crystal  space group  system  theory  remark  result  measured
HfSi5N8  I-4, no. 82  -  LDA  -  minimum optical phonon frequency ω_min at the Γ point (imaginary modes negative) 50.23 cm^-1; mean electronic dielectric constant ε∞ 5.273; directionally averaged long-wavelength refractive index 2.296; birefringence Δn (ne − no) 0.026  -
ZrTi3Mo4Si8  C2  -  MACE-MPA-0 (machine-learned potential)  doubtful: it relaxed to a cell whose proportions differ from the given one's by over 8%  minimum optical phonon frequency ω_min at the Γ point (imaginary modes negative) -70.56 cm^-1  -
CaSO4  F-43m, no. 216  [001] axis strained by +1%, remaining dimensions unchanged  GGA-PBE  doubtful: differences from other cells or methods may come from unequal k-meshes, smearings or other settings  minimum optical phonon frequency ω_min at the Γ point (imaginary modes negative) 41.03 cm^-1  -
MgAl2O4 spinel  Fd-3m, no. 227  -  GGA-PBEsol  -  minimum optical phonon frequency ω_min at the Γ point (imaginary modes negative) 254.4 cm^-1; mean electronic dielectric constant ε∞ 3.084; directionally averaged long-wavelength refractive index 1.756; birefringence Δn (ne − no) 0.000  electronic permittivity 3 (from n squared), refractive index 1.717 (spinel, at 589 nm, natural)
Hg4TeSSe2  Pm, no. 6  -  MACE-MPA-0 (machine-learned potential)  -  minimum optical phonon frequency ω_min at the Γ point (imaginary modes negative) 14.13 cm^-1  -
2H-SiC  P63mc, no. 186  uniaxial strain ∥ [0001]: -1%  non-SCC DFTB (tight binding)  -  minimum optical phonon frequency ω_min at the Γ point (imaginary modes negative) 274.1 cm^-1  -
zircon-type ScPO4  -  +1% (001) biaxial strain  GGA-PBEsol  -  minimum optical phonon frequency ω_min at the Γ point (imaginary modes negative) 125.7 cm^-1; mean electronic dielectric constant ε∞ 3.818; directionally averaged long-wavelength refractive index 1.954; birefringence Δn (ne − no) 0.152  -
AlN  -  -  LDA  -  minimum optical phonon frequency ω_min at the Γ point (imaginary modes negative) 238.3 cm^-1  -
InAl2N3  P63mc, no. 186  -  GGA-PBEsol  -  minimum optical phonon frequency ω_min at the Γ point (imaginary modes negative) 58.89 cm^-1  -
Al2NP  R3m, no. 160  -  SevenNet-0 (machine-learned potential)  -  minimum optical phonon frequency ω_min at the Γ point (imaginary modes negative) 153.3 cm^-1  -
WRuIrCo  Pmmm, no. 47  uniaxial strain ∥ [100]: -1.5%  optB88-vdW  -  minimum optical phonon frequency ω_min at the Γ point (imaginary modes negative) 83.95 cm^-1  -
Ta5Pt3Si8  Pm, no. 6  -  PET-OMAD-S (machine-learned potential)  -  minimum optical phonon frequency ω_min at the Γ point (imaginary modes negative) 52.19 cm^-1  -
Fe6Co6PtNi  P4mm, no. 99  -  PET-OMat-S (machine-learned potential)  -  minimum optical phonon frequency ω_min at the Γ point (imaginary modes negative) 53.80 cm^-1  -
TaMn2  P63/mmc  -  r²SCAN  -  minimum optical phonon frequency ω_min at the Γ point (imaginary modes negative) 71.74 cm^-1  -
YIn2N3  P-3m1, no. 164  -  revPBE  -  minimum optical phonon frequency ω_min at the Γ point (imaginary modes negative) 91.16 cm^-1  -
α-MoB2  -  -3% (0001) biaxial strain  GGA-PBEsol  -  minimum optical phonon frequency ω_min at the Γ point (imaginary modes negative) 323.2 cm^-1  -
GeSi7  Amm2  on the lattice of SnSi7  GFN1-xTB (tight binding)  -  minimum optical phonon frequency ω_min at the Γ point (imaginary modes negative) 81.66 cm^-1  -
HfZr2TiO8  C222  -  PET-OMat-S (machine-learned potential)  -  minimum optical phonon frequency ω_min at the Γ point (imaginary modes negative) 100.5 cm^-1  -
CdZn5SeTe5  P3m1, no. 156  -  Stillinger-Weber (force field)  -  minimum optical phonon frequency ω_min at the Γ point (imaginary modes negative) 29.18 cm^-1  -
half-Heusler HfPtSn  -  cell parameters taken from TiPtSn  r²SCAN  -  minimum optical phonon frequency ω_min at the Γ point (imaginary modes negative) 177.1 cm^-1; mean electronic dielectric constant ε∞ 13.96; directionally averaged long-wavelength refractive index 3.737; birefringence Δn (ne − no) 0.000  -
R8 Si  R-3  +0.5% biaxial strain in the (0001) plane  GGA-PBEsol  -  minimum optical phonon frequency ω_min at the Γ point (imaginary modes negative) 122.2 cm^-1  -
Mg2CdZn3O6  R3, no. 146  uniaxial strain ∥ [0001]: +1.2%  PET-OMat-S (machine-learned potential)  -  minimum optical phonon frequency ω_min at the Γ point (imaginary modes negative) 81.10 cm^-1  -
AgScS2  R3m, no. 160  -  PET-OMat-S (machine-learned potential)  -  minimum optical phonon frequency ω_min at the Γ point (imaginary modes negative) 21.06 cm^-1  -
In4SbAs2P  P-42m, no. 111  -  PET-OMat-S (machine-learned potential)  -  minimum optical phonon frequency ω_min at the Γ point (imaginary modes negative) 49.01 cm^-1  -